Calculated properties

1. Cu [Fm-3m]: LAK electronic density of states near the Fermi level (within about 0.2 eV) 0.290 states/eV per atom, ⟨v_F⟩ 11.45 10⁵ m/s
2. CeAg2As2 [P-3m1]: PBE cell volume per atom 22 Å³ per atom
3. ScInSi2O7 [C2]: HSEsol computed direct band gap 5.139 eV
4. NiAs-type molybdenum mononitride, biaxially strained by +4.5% in the (0001) plane, cell otherwise fixed: PBE average distance from each atom to its closest neighbor 2.236 Å, shortest Mo nearest-neighbour distance 2.236 Å, maximum first-shell Mo–neighbour separation r_max 2.236 Å
5. TiMg2SiO6 [Cm]: PBEsol incompressibility 117 GPa
6. β-trigermanium tetranitride, biaxially strained by +1.5% in the (0001) plane: HSE06@PBE computed direct band gap 3.234 eV
7. Hg2MgSeTe2 [P3m1]: r2SCAN cell parameter a 4.545 Å, unit cell dimension c 10.99 Å, density ρ 6.415 g cm⁻³, average distance from each atom to its closest neighbor 2.716 Å, shortest Te nearest-neighbour distance 2.782 Å, maximum first-shell Te–neighbour separation r_max 2.838 Å
8. ordered AgCl0.8Br0.2 [C2/m], biaxially strained by +3% in the (001) plane, cell otherwise fixed: vdW-DF-cx computed direct band gap 1.248 eV
9. Cd3HgSTe3 [Ima2]: Stillinger-Weber (force field) Voigt–Reuss–Hill shear modulus 21.26 GPa, modulus of elasticity (Hill average) 55.37 GPa, max. Γ phonon freq. (computed cell) 331.4 1/cm, energy difference ΔE with respect to the R3m ordered configuration 0.192 meV atom⁻¹, Voigt-Reuss-Hill Poisson ratio ν_VRH 0.302, longitudinal wave speed c_L in a polycrystal 3.455 km s⁻¹
10. Ti2HfPb3O9 [P-3m1], biaxially strained by -1% in the (10-10) plane: MACE-MPA-0 (machine-learned potential) cell volume per atom 13 Å³ per atom
11. caesium lead triiodide [Pm-3m]: LDA incompressibility 20 GPa [measured: CsPbI3 (orthorhombic Pnma): bulk modulus = 27.7 GPa (298 K, synchrotron XRD)]
12. B2 RuHf [Pm-3m]: LDA (remark: without LO-TO splitting) maximum zone-center phonon frequency (no LO-TO splitting) 174 1/cm
13. NiPtCo [P3m1]: MACE-MPA-0 (machine-learned potential) Voigt–Reuss–Hill shear modulus 99.33 GPa, modulus of elasticity (Hill average) 258.4 GPa, elastic constant C11 386.7 GPa, elastic constant C12 163.4 GPa, elastic constant C13 127.1 GPa, elastic constant C33 346.2 GPa
14. Zn2Cd2SeSTe2 [P3m1]: PET-OMat-S (machine-learned potential) enthalpy of formation -0.6 eV atom⁻¹
15. Ni3Ag3Bi2 [Pm]: PBE electronic density of states near the Fermi level (within about 0.2 eV) 0.602 states/eV per atom
16. natrite (disodium carbonate), biaxially strained by +1.5% in the (001) plane: r2SCAN strain energy 1.954 meV atom⁻¹, average of the two in-plane principal stresses (tension taken as positive) 1.812 GPa
17. TlFeF4 [C2/c]: r2SCAN net magnetic moment μ 0.0 μ_B/atom
18. InB5N6 [P-62m], under 6 GPa: r²SCAN+D3(BJ) cell volume per atom 9 Å³ per atom
19. CoCaSi2O6 pyroxene, spin-paired calculation: HSEsol (remark: doubtful) computed band gap 0.0 eV
20. NiAs-type nickel monoantimonide, uniaxial strain ε = -2% along [0001]: PBEsol (remark: without LO-TO splitting) maximum zone-center phonon frequency (no LO-TO splitting) 285 1/cm
21. Al4Mn3O6F6 [I-43m]: r2SCAN maximum local spin moment 4.520 μ_B
22. Sr2ZrRuO6 [P4/mmm]: PBE electronic density of states near the Fermi level (within about 0.2 eV) 0.247 states/eV per atom, spin polarization around the Fermi energy -62.11 %, maximum local spin moment 1.495 μ_B
23. ε-diindium trisulfide, biaxially strained by +0.8% in the (0001) plane: BLYP lowest zone-center optical phonon frequency (negative if imaginary) 49.16 1/cm
24. MoSeTe, two-dimensional structure: PBE (remark: doubtful) IP 4.8 eV